[RPBE on r²SCAN geometries] cubic AlSc [Pm3̄m, No. 221], Al-site Pd (remark: not checked against measurements): solution energy (against bulk Pd and bulk Al) = -0.70 eV
[optB86b-vdW on r²SCAN geometries] Os [P63/mmc], Y on Os's site (remark: not checked against measurements): solution energy (against bulk Y) = 1.83 eV
[r²SCAN+rVV10] vitreous Ta₃N₅, one N2 molecule, at the minimum-energy site of one simulation cell, centre 2.54 Å from the closest atom of the guest-free glass, closest contact N···Ta = 2.33 Å (remark: not checked against measurements; a learned potential made the glass; bonds of the glass change; for the intact gas, which may also react with the glass): solution energy (from the free gas, negative if bound) = 0.89 eV, zero-point correction to the solution energy = 0.08 eV
[RPBE on r²SCAN geometries] hexagonal Pd₂Si [P6̄2m, No. 189], Si-site Ag, lowest of the nonequivalent sites, elemental-reference or zero-vacancy-energy bounds for the rich limits, equilibrium with other compounds disregarded (remark: not checked against measurements): solution energy (Pd-rich, Ag from bulk Ag) = -0.21 eV, solution energy (Si-rich, Ag from bulk Ag) = 1.77 eV
[RPBE on r²SCAN geometries] hexagonal MoP [P6̄m2, No. 187], interstitial Rh (remark: not checked against measurements): solution energy (against bulk Rh) = 4.40 eV
[RPBE on r²SCAN geometries] orthorhombic TiSi₂ [Cmcm, No. 63], Si-site Ca, lowest of the nonequivalent sites, elemental-reference or zero-vacancy-energy bounds for the rich limits, equilibrium with other compounds disregarded (remark: not checked against measurements): solution energy (Ti-rich, Ca from bulk Ca) = 1.97 eV, solution energy (Si-rich, Ca from bulk Ca) = 2.66 eV
[RPBE on r²SCAN geometries] Ta2AlC [P63/mmc], interstitial Ti (remark: not checked against measurements; a lower, disordered structure isn't counted; a lower resting form isn't counted; it pushes an atom of Al off its site): solution energy (against bulk Ti) = 2.39 eV
[RPBE on r²SCAN geometries] cubic ZrC [Fm3̄m, No. 225], interstitial W (remark: not checked against measurements): solution energy (against bulk W) = 8.44 eV
[r²SCAN] hexagonal NbN [P6̄m2, No. 187], N-site Ge (remark: not checked against measurements): solution energy (against bulk Ge and N2) = 6.62 eV
[optB86b-vdW on r²SCAN geometries] cubic HfN [Fm3̄m, No. 225], Hf-site Sb (remark: not checked against measurements): solution energy (against bulk Sb and bulk Hf) = 7.19 eV
[r²SCAN] hexagonal TaN [P6̄2m, No. 189], Ta-site Fe, lowest of the nonequivalent sites, elemental-reference or zero-vacancy-energy bounds for the rich limits, equilibrium with other compounds disregarded (remark: not checked against measurements; may not be converged with the cell's size): solution energy (Ta-rich, Fe from bulk Fe) = 2.39 eV, solution energy (N-rich, Fe from bulk Fe) = -0.31 eV
[RPBE on r²SCAN geometries] NbSi2 [P6222], Mn on Si's site (remark: not checked against measurements): solution energy (against bulk Mn and bulk Si) = 1.26 eV
[r²SCAN] cubic NbC [Fm3̄m, No. 225], F at a vacancy trap on the C sublattice, F coordinated by 6 Nb and 12 C, vacancy formation energy included, F from HF releasing H₂, removed C referenced to elemental C (remark: not checked against measurements; the defect's cell may have distorted, which slightly raises its energy): solution energy (without zero-point energy) = 0.16 eV, solution energy (with zero-point energy) = 0.08 eV
[r²SCAN] cubic Au [Fm3̄m, No. 225], Be on a lattice site (remark: not checked against measurements): solution energy (against bulk Be) = 0.43 eV
[optB86b-vdW on r²SCAN geometries] hexagonal MoC [P6̄m2, No. 187], C-site Mn, chemical potentials bounded by the elemental phases or spontaneous vacancy formation, competing compounds not considered (remark: not checked against measurements): solution energy (Mo-rich, Mn from bulk Mn) = 3.90 eV, solution energy (C-rich, Mn from bulk Mn) = 4.35 eV
[r²SCAN] orthorhombic NiSi [Pnma, No. 62], Si-site Cd (remark: not checked against measurements): solution energy (against bulk Cd and bulk Si) = 1.55 eV